Computed values

Within r²SCAN ΔSCF on r²SCAN+rVV10 geometries, a C atom (bonded to 3 H and Si) of intact adsorbed SiMeCl3 on Ru(0001) with a quarter monolayer of atomic oxygen adsorbed at hcp hollows in a (2×2) arrangement (adsorbate coverage of 0.99 per nm²) (remark: its lab check passed, but had no case like this; at best metastable, as a reacted form is lower) is found to have a C 1s core-level binding energy relative to E_F (calibrated against one experimental peak) of 284.75 eV.
The recoil ejection of Mg from the surface of bare MgO(100) (kick 50° from the outward normal at a random open azimuth to the Mg atom, which has 5 Mg-O bonds to the surface and lies 0.04 Å below the highest atom, 1.41 nm² cell at 0 K) was studied in r²SCAN molecular dynamics (remark: not checked against measurements; it probably has to squeeze past another atom), where its recoil ejection threshold equals 17.7 eV and its threshold recoil energy / frozen-atom removal energy equals 1.59.
Within binary-encounter-Bethe (BEB) theory on G0W0 levels//ωB97X-D3(BJ), gaseous CClBrI2 (name: bromochlorodiiodomethane) (remark: this method missed its lab check) is found to have a peak total electron-impact ionisation cross-section of 20.4 Å².
an unsupported (100) nanosheet of 8 cation layers taken from cubic rock-salt AlN (Fm-3m) ((2×2) cell, 2 HF(ads)/32 Å² on each side) was studied in one-shot HSE06 on r²SCAN+rVV10 orbitals and geometries (remark: not checked against measurements; it may have no barrier to the lower form; sensitive to the arrangement of H; only metastable), where its ionization energy shift with respect to the bare film (referenced to the bulk band edge, average of both faces) equals 3.01 eV.
Within r²SCAN+rVV10 with HSE06 band edges, a Bi-for-In substitution in cubic ordered In0.75Al0.25As (P-43m) (chemically ordered alloy, growth conditions giving the lowest formation energy, Δμ(Bi) = 0 eV, Δμ(In) = -0.64 eV with respect to elemental Bi and In) (remark: not checked against measurements) is found to have a defect formation energy at the valence band maximum (q = +2) of 0.37 eV, a defect formation energy at the valence band maximum (q = +1) of 0.57 eV, a defect formation energy at the valence band maximum (q = 0) of 1.24 eV, a defect formation energy at the valence band maximum (q = -1) of 3.20 eV and a defect formation energy with E_F halfway between the VBM and CBM of 1.09 eV.
Within r2SCAN, an Y-for-Zr substitution complexed with a N-for-O substitution in m-ZrO2 (charge state +1, 3-fold coordinated O site, C1 symmetry) is found to have a N-O bond distance at the defect site of 1.391 Å and a total magnetic moment (spin contribution) of 1 μ_B.
Within PBEsol, randomly placed Mo atoms on Zr sites in cubic ZrN (Fm-3m) (Zr-site fraction 24%, overall site fraction 12.0/100) is found to have a minimum interatomic distance r_min for Mo-Mo pairs of 2.74 Å, a d_min(Mo–Zr) of 2.87 Å, a d_min(Mo–N) of 2.09 Å, a minimum interatomic distance r_min for Zr-Zr pairs of 3.01 Å, a d_min(Zr–N) of 2.13 Å and a minimum interatomic distance r_min for N-N pairs of 2.89 Å.
Within HSE06, a Pt-for-Si substitution in 3C-SiC (3C polytype, charge -1, spin 3/2, about Td symmetry, nucleus: C with 4 Si at 1.89 Å, 5.66 Å from the atom with the most spin, mean of 12 alike) is found to have a ¹³C hyperfine tensor eigenvalue with the smallest absolute value of 0.27 MHz, an intermediate-magnitude principal value of the ¹³C hyperfine tensor of 0.30 MHz, a largest-magnitude principal value of the ¹³C hyperfine tensor of 0.64 MHz and a part of the ¹³C hyperfine constant a_iso due to core-electron spin polarization of 0.01 MHz.
A C atom (bonded to 3 H and N; one of 2 alike) of intact adsorbed SiH3(NMe2) on p(2×2)-O/Ir(111) (0.25 ML, fcc hollow) (adsorbate coverage of 0.98 per nm²) was studied in r²SCAN+rVV10 (remark: at best metastable, as a reacted form is lower), where its C-H bond length (min) equals 1.09 Å, its length of the longest carbon–hydrogen bond equals 1.10 Å, its internuclear distance of the carbon-nitrogen bond equals 1.49 Å and its z − z(top heavy atom of the adsorbate-free surface) equals 1.8 Å.
a shorted capacitor of polar (Pca21) Hf0.5Zr0.5O2 (001) between Mo(110) electrodes (8 cation planes thick, ordered alloy, bcc Mo strained to fit the film, single domain, polarization counted from cubic fluorite, with Si in place of all the outermost cations at its top interface, polarized toward the top interface) was studied in PBEsol on r²SCAN+rVV10 geometries (remark: not checked against measurements; an interface reacted), where its out-of-plane E-field in the film (negative if depolarizing) equals -2.8 MV/cm.
Within r2SCAN, a substitutional Se atom complexed with a substitutional Pt atom in diamond cubic Si (Fd-3m) (total magnetic moment 0 μB for q = +2 and 1 μB for q = +1) (remark: such barriers missed their lab check, and real ones can be far lower) is found to have a Marcus-theory energy barrier to electron capture, initial charge +2 of 0.83 eV, a classical hole-capture energy barrier from the crossing of the configuration-coordinate curves, initial charge +1 of 0.00 eV and a Marcus barrier height for hole trapping at the defect with charge +1 of 0.00 eV.
H on As's site in luzonite Ga3AlAs4 (P-43m) (an ordered alloy) was studied in DD-RSH-CAM, where its shortest H–Al bond length, q = +2 equals 1.67 Å, its displacement of H from the lattice site in charge state +2 equals 0.63 Å, its shortest H–Al bond length, q = 0 equals 1.81 Å, its displacement of H from the lattice site in charge state 0 equals 1.25 Å, its shortest H–Ga bond length, q = -2 equals 1.62 Å and its displacement of H from the lattice site in charge state -2 equals 1.11 Å.
An O atom (bonded to 4 Zr at 2.13 to 2.27 Å; 2.3 Å from the defect's centre; 4.2 Å into the amorphous ZrO2 from the interface) at an O vacancy (charge 0; 5.5 Å into the amorphous ZrO2 from the interface) in a stack of amorphous ZrO2 on an amorphous Al2O3 substrate was studied in PBEsol ΔSCF on HSE06 geometries (remark: atoms' shifts narrowly missed their lab check; one small model of the interface), where its O 1s CLS vs. mean BE inside defect-free a-ZrO2 equals 0.23 eV, its initial-state contribution to the O 1s core-level shift relative to the mean line position inside defect-free amorphous ZrO2 equals 0.25 eV and its final-state shift ΔE_FS(O 1s) vs. the mean line inside a-ZrO2 without the defect equals -0.02 eV.
An O atom (bonded to 2 Ga and 1 Zn; 3.35 Å from the defect) at an O vacancy (charge 0; the missing O was bonded to 2 In and 1 Ga; nearest metals In at 1.3 Å, In at 1.8 Å, Ga at 2.9 Å, Zn at 3.3 Å and Zn at 3.5 Å) in amorphous In-Ga-Zn oxide (In:Ga:Zn = 1:3:2) was studied in r2SCAN (remark: not checked against measurements; a learned potential made the glass; with the core hole its sign may differ), where its initial-state O 1s core-level shift (CLS) from the mean O binding energy in the defect-free film equals -0.16 eV and its O 1s BE shift (initial state only, same atom, defective minus pristine) equals 0.08 eV.
a bilayer of GaSe-type GaInS2 (S-Ga-In-S from the bottom) on PtSe2 sliding from AbC AccA to AbC BaaB stacking (stacking written from the bottom layer up, anion sites capitalized, lattice mismatch fully accommodated by strain) was studied in r²SCAN+rVV10 (remark: not checked against measurements), where its lattice parameter a equals 3.698 Å, its ε_biax(PtSe2 layer) equals 0.30 %, its biaxial strain of the GaSe-type GaInS2 (S-Ga-In-S from the bottom) layer equals -0.31 %, its magnitude of the electrostatic potential step across a lone GaSe-type GaInS2 layer on this lattice equals 0.418 V, its change in the vacuum-to-vacuum electric potential difference, top minus bottom equals -81.4 mV and its switchable 2D polarisation (half the magnitude of the change in vertical dipole per unit area) equals 0.360 pC/m.
Within HSE06 ΔSCF on r²SCAN+rVV10 geometries, a Cl atom (in Cl5Si2; bonded to Si; one of 4 alike) of reacted Si2Cl6 (split into Cl5FSi2 (with F from the slab, on Hf) and Cl (on Hf)) on F/a-HfO2 at 6.7 F atoms nm⁻² (adsorbate coverage of 0.84 per nm²) (remark: not checked against measurements; one small patch, and a learned potential made the glass; the surface is metastable, as it has a lower form; other products may be lower) is found to have a Cl 2p3/2 core-level shift (CLS) from the line of Cl bound to Si in gas-phase Si2Cl6 of -0.27 eV.